Mg3BN3 [P4/mmm], interstitial Au by the study of a defect (r2SCAN, against HSE06's band edges, with one trapped carrier's self-interaction removed) → defect's formation energy in mid-gap, under the growth that favours it 5.52 eV, interstitial's formation energy in mid-gap, from its element 5.15 eV
Zr₄N [Cmce, no. 64] by DFT-PBEsol → shear modulus 58 GPa, Young's modulus 150 GPa
Th₃Ru [Cmcm, no. 63] by DFT-r2SCAN → volume 27.7 Å³/atom
NiVTe2 [P-3m1] by a learned potential, on slabs that it relaxed and DFT didn't → mean surface energy of the equilibrium shape, from slabs that a learned potential relaxed and DFT didn't 0.58 J/m², share of the equilibrium shape on its main form of face, from slabs that a learned potential relaxed and DFT didn't 47.6 %, flatness of the equilibrium shape, from slabs that a learned potential relaxed and DFT didn't 1, elongation of the equilibrium shape, from slabs that a learned potential relaxed and DFT didn't 1.06, sphericity of the equilibrium shape, from slabs that a learned potential relaxed and DFT didn't 0.94
bismuth scandate [R3c, no. 161] by DFT-r2SCAN → density 7.29 g/cm³, cohesive energy 5.49 eV/atom
LaNi₅As₃ [Cmcm, no. 63], H interstitial defect (Hᵢ) by DFT-r2SCAN (remark: in a cell of 36 atoms) → binding energy of one added H atom -0.19 eV, volume that one added H atom takes up 3.3 Å³
Zr3SnO7 [P21] by DFT-r2SCAN → depth of the self-trapped hole's level 1.86 eV, hole self-trapping energy 0.842 eV
Cu₂BeSnSe₄ [I4̄, no. 82] by HSE06+D3 → volume 20.7 Å³/atom
Al31VO48 [R3] by DFT-r2SCAN (remark: the magnetic order is undecided) → net magnetic moment 0.03 μB/atom
Pd₃Bi (100) surface [Pmma, no. 51] by DFT-r2SCAN (remark: on the first side of (100), next to Pd) → barrier to splitting adsorbed H2S in r2SCAN 0.06 eV, energy of H2S's fragments side by side in r2SCAN -1.21 eV, transition-state energy for splitting H2S in r2SCAN -0.459 eV
hcp Co [P63/mmc] by DFT-r2SCAN → elongation of the equilibrium shape 1, flatness of the equilibrium shape 1.04, share of the equilibrium shape on its main form of face 40 %, mean surface energy of the equilibrium shape 2.41 J/m², formation energy of a 5 nm particle 0.231 eV per atom, sphericity of the equilibrium shape 0.95; vs measured: mean surface energy = 2.1 J/m² (β (HCP))
BeCdGe₂As₄ [I4̄, no. 82], neutral Cd vacancy (V_Cd) by DFT-r2SCAN → change of the net moment by a vacancy 0.00 μB
Sc2Ge2O7 [Fd-3m] by derived from the study of a defect (r2SCAN, against HSE06's band edges), and from the study of self-trapping (r2SCAN, with the carrier's self-interaction removed) → cost of replacing a hole by a proton -0.85 eV
rocksalt lanthanum arsenide by r2SCAN+rVV10 → shear modulus 45 GPa, Young's modulus 112 GPa
Ge2Cl3F [P-1] by DFT-HSE06 → theoretical band gap 4.35 eV
ScAsTe [P4/nmm, no. 129] by DFT-r2SCAN → volume 22.4 Å³/atom